Relaxed structures from a DFT study of Ni(iPr-amd)2 adsorbed on Al-terminated Ni2Al3(10-11)

They can include metastable forms and reference structures, such as a clean host or a free molecule. Learned potentials proposed many of the starting structures, and made any amorphous part.

A slab (Al96C16H34N4Ni49), relaxed in rev-vdW-DF2 with the first 80 atoms held:
199
Lattice="14.4624 0 0 -5.5086 13.3723 0 0 0 27.5" pbc="T T F"
Al 3.022 0.398 6
Al 11.372 2.069 6
Al 5.26 3.741 6
Al -0.852 5.412 6
Al 7.498 7.084 6
Al 1.386 8.755 6
Al 9.737 10.427 6
Al 3.625 12.099 6
Al 5.679 1.039 6.107
Al 8.526 1.554 6.054
Al -0.432 2.711 6.107
Al 2.414 3.226 6.054
Al 7.918 4.382 6.107
Al 10.764 4.897 6.054
Al 1.806 6.054 6.107
Al 4.652 6.569 6.054
Al 10.156 7.725 6.107
Al -1.46 8.24 6.054
Al 4.044 9.397 6.107
Al 6.891 9.912 6.054
Al -2.068 11.068 6.107
Al 0.779 11.583 6.054
Al 6.283 12.74 6.107
Al -5.333 13.255 6.054
Ni 1.365 1.507 7.418
Ni 9.716 3.178 7.418
Ni 3.604 4.85 7.418
Ni -2.508 6.521 7.418
Ni 5.842 8.193 7.418
Ni -0.27 9.864 7.418
Ni 8.081 11.536 7.418
Ni 1.969 13.207 7.418
Ni 10.133 0.478 7.528
Ni 4.022 2.149 7.528
Ni 12.372 3.821 7.528
Ni 6.26 5.492 7.528
Ni 0.148 7.164 7.528
Ni 8.498 8.835 7.528
Ni 2.386 10.507 7.528
Ni -3.725 12.178 7.528
Al 5.819 0.945 8.839
Al -0.292 2.617 8.839
Al 8.058 4.288 8.839
Al 1.946 5.96 8.839
Al 10.296 7.631 8.839
Al 4.184 9.303 8.839
Al -1.928 10.974 8.839
Al 6.423 12.646 8.839
Al 2.973 0.43 8.892
Al 8.477 1.587 8.946
Al 11.324 2.102 8.892
Al 2.365 3.258 8.946
Al 5.212 3.773 8.892
Al 10.716 4.929 8.946
Al -0.9 5.445 8.892
Al 4.604 6.601 8.946
Al 7.45 7.116 8.892
Al -1.508 8.273 8.946
Al 1.338 8.788 8.892
Al 6.843 9.944 8.946
Al 9.689 10.459 8.892
Al 0.73 11.616 8.946
Al 3.577 12.131 8.892
Al -5.381 13.287 8.946
Ni 10.275 0.383 10.257
Ni 4.163 2.054 10.257
Ni 12.514 3.726 10.257
Ni 6.402 5.397 10.257
Ni 0.29 7.069 10.257
Ni 8.64 8.74 10.257
Ni 2.529 10.412 10.257
Ni -3.583 12.083 10.257
Ni 12.932 1.025 10.366
Ni 6.82 2.696 10.366
Ni 0.708 4.368 10.366
Ni 9.058 6.04 10.366
Ni 2.946 7.711 10.366
Ni -3.166 9.383 10.366
Ni 5.185 11.054 10.366
Ni -0.927 12.726 10.366
Al 8.59 1.506 11.633
Al 2.499 3.185 11.638
Al 4.731 6.529 11.637
Al -1.385 8.204 11.624
Al 2.923 0.479 11.715
Al 5.801 0.956 11.704
Al -0.335 2.644 11.728
Al 8.038 4.303 11.707
Al 10.86 4.846 11.653
Al 1.953 5.968 11.697
Al 7.393 7.139 11.718
Al 6.978 9.849 11.691
Al -1.977 10.997 11.748
Al 0.88 11.5 11.712
Al 6.414 12.646 11.691
Al -5.262 13.186 11.666
Al 11.278 2.123 11.785
Al 5.183 3.799 11.797
Al -0.919 5.478 11.782
Al 10.264 7.676 11.752
Al 1.293 8.787 11.771
Al 4.103 9.347 11.791
Al 9.644 10.484 11.791
Al 3.533 12.18 11.771
Ni 13.08 0.914 13.196
Ni 1.262 1.55 13.244
Ni 7.006 2.585 13.213
Ni 0.898 4.244 13.204
Ni 9.244 5.94 13.164
Ni 5.79 8.276 13.233
Ni -0.326 9.934 13.212
Ni 5.312 10.936 13.167
Ni -0.78 12.599 13.165
Ni 9.614 3.239 13.29
Ni 3.52 4.908 13.287
Ni -2.562 6.574 13.273
Ni 3.175 7.604 13.27
Ni -2.952 9.269 13.268
Ni 7.955 11.583 13.325
Ni 1.821 13.228 13.318
Al 8.872 1.259 14.343
Al -1.008 8.014 14.327
Al 2.951 0.292 14.354
Al 5.551 1.108 14.414
Al 2.714 2.994 14.399
Al 7.81 4.508 14.444
Al 1.659 6.193 14.389
Al 5.024 6.368 14.365
Al 7.618 7.236 14.356
Al 1.571 8.987 14.44
Al 3.433 11.841 14.437
Al 6.037 12.84 14.373
Al 11.409 2.118 14.505
Al -0.458 2.721 14.51
Al 5.277 3.728 14.529
Al 10.97 4.766 14.459
Al -0.858 5.341 14.5
Al 9.728 10.392 14.487
Al -5.151 13.097 14.479
Al 10.196 7.733 14.55
Al 6.933 9.887 14.672
Al -1.974 11.021 14.652
Al 4.263 9.308 14.829
Al 0.734 11.524 14.802
Ni 2.508 10.402 16.157
N 5.712 9.651 16.344
N -0.701 11.267 16.3
H 6.371 7.698 16.443
H -1.285 13.248 16.435
H 8.602 0.211 16.87
H -2.49 9.602 17.065
C -0.398 10.133 17.114
H 7.37 11.462 17.123
H 0.598 7.03 17.216
H 2.292 7.535 17.167
C 6.202 8.495 17.196
C 5.336 10.77 17.154
C -1.076 12.447 17.175
H 8.287 9.18 17.255
N 4.064 11.018 17.338
H -1.409 8.241 17.446
N 0.847 9.842 17.39
H -3.175 11.871 17.39
H 0.969 13.128 17.421
H 10.173 0.498 17.642
C -1.578 9.319 17.606
H 4.195 7.804 17.663
C 6.465 11.591 17.734
C 9.157 0.12 17.817
C 1.417 7.439 17.827
H 6.217 12.658 17.757
C 7.54 8.707 17.91
C -2.351 12.273 18
C 0.079 12.94 18.037
H 7.938 7.721 18.198
C 5.156 7.97 18.167
C 3.609 12.051 18.326
C 1.043 8.788 18.431
H 2.547 11.8 18.445
H -2.665 13.262 18.369
H 5.303 0.512 18.526
H 8.673 0.775 18.56
H 1.65 6.716 18.624
H 5.496 7.011 18.586
H -1.774 9.461 18.682
H 7.434 9.302 18.829
H 6.714 11.282 18.761
H 0.341 12.212 18.821
H -2.199 11.626 18.876
H 0.1 8.651 18.98
H 4.994 8.664 19.006
H 3.026 9.473 18.963
C 2.067 9.273 19.45
C 4.239 11.946 19.725
H 5.177 12.506 19.815
H 1.723 10.194 19.946
H 4.424 10.902 20.016
H 2.216 8.503 20.222
H 3.534 12.374 20.454
